[DFT (PBE)] Pb4S3Se (Imma): hole mass (harmonic mean over directions) = 0.109 m_e
[GFN1-xTB (tight binding)] SnGeSi4N8 (Pm), [100] axis strained uniaxially by +2.4%: hole mass (harmonic mean over directions) = 2.303 m_e, energy relative to the unstrained cell = 3.834 meV/atom, uniaxial stress, positive in tension = 4.356 GPa
[DFT (r2SCAN)] Ge4SSe7 (C2): hole mass (harmonic mean over directions) = 0.535 m_e
[DFT (PBE)] MgTe (P63mc): hole mass (harmonic mean over directions) = 0.456 m_e